| compound | space group | case | method | remark | result |
|---|---|---|---|---|---|
| HfVSi | P4/nmm | - | r²SCAN | - | phonon free energy F$_{ph}$(50 K) 45 meV/atom; phonon free energy F$_{ph}$(100 K) 43 meV/atom; phonon free energy F$_{ph}$(200 K) 31 meV/atom; phonon free energy F$_{ph}$(298 K) 9 meV/atom; phonon free energy F$_{ph}$(600 K) -99 meV/atom; phonon free energy F$_{ph}$(1000 K) -299 meV/atom |
| SrSi2B2O8 | Pnma | holes | r2SCAN + SOC | The holes are so heavy that they may hop rather than move in bands, which the calculation assumes | peak relaxation-time-normalized power factor at 300 K 5.9 ×10¹⁰ W/(m K² s); peak relaxation-time-normalized power factor at 600 K 7.9 ×10¹⁰ W/(m K² s); peak relaxation-time-normalized power factor at 900 K 8.6 ×10¹⁰ W/(m K² s) |
| La$_3$AuO$_6$ | P2/m | electron transport | r2SCAN + SOC | - | Seebeck coefficient S at T = 300 K and doping concentration 1e+18 cm⁻³ -566 uV/K; Seebeck coefficient S at T = 300 K and doping concentration 1e+19 cm⁻³ -369 uV/K; Seebeck coefficient S at T = 300 K and doping concentration 1e+20 cm⁻³ -183 uV/K; Seebeck coefficient S at T = 300 K and doping concentration 1e+21 cm⁻³ -52 uV/K |
| In(TeO$_3$)Cl | P2$_1$/c | hole transport | r2SCAN + SOC | - | Seebeck coefficient S at T = 600 K and doping concentration 1e+18 cm⁻³ 767 uV/K; Seebeck coefficient S at T = 600 K and doping concentration 1e+19 cm⁻³ 569 uV/K; Seebeck coefficient S at T = 600 K and doping concentration 1e+20 cm⁻³ 371 uV/K; Seebeck coefficient S at T = 600 K and doping concentration 1e+21 cm⁻³ 179 uV/K |